{"compound": "C2GaGeV4", "space_group": "P-6m2", "method": "DFT (r2SCAN)", "bulk resistivity at room temperature [uOhm cm]": 21.2}
{"compound": "brownmillerite GaO5ScSr2", "method": "DFT (r2SCAN)", "κL along a at 300 K (BTE, r2SCAN) [W/m-K]": 3.05, "κph(300 K) parallel to b from the Peierls–Boltzmann equation at the r²SCAN level [W/m-K]": 3.13, "c-axis lattice thermal conductivity at 300 K from the Boltzmann transport equation with r2SCAN [W/m-K]": 3.14, "Λ50 at 300 K (phonon BTE, r2SCAN) [nm]": 30.4, "isotropic average of the lattice thermal conductivity tensor at 300 K without isotopic disorder (phonon Boltzmann equation, r2SCAN meta-GGA) [W/m-K]": 3.11, "four-phonon contribution to the total scattering rate of heat-carrying phonons at 300 K (BTE, r2SCAN) [%]": 10.0}
{"compound": "Mg3HfIr4", "space_group": "P4/mmm", "system": "(100) surface", "method": "DFT (r2SCAN)", "surface energy per unit area [J/m^2]": 2.14}
{"compound": "BMo3(011) surface", "space_group": "Cmcm", "method": "DFT (r2SCAN)", "vacuum work function [eV]": 4.57}